Computed values

crystal	case	functional	C-H distance in the transition state (breaking bond) [Å]	magnitude of the transition state's imaginary frequency (rigid slab) [cm-1]	net Bader charge on the adsorbate in the transition state [e]	zero-point correction to the forward barrier [eV]
reaction Ru(C2H5)Cp(CO)2* → Ru(C2H4)Cp(CO)2* + H* on Ru(0001) precovered with 7.5 H per nm²	lateral cell area: 1.59 nm²	rev-vdW-DF2	1.59	819	-0.87	-0.19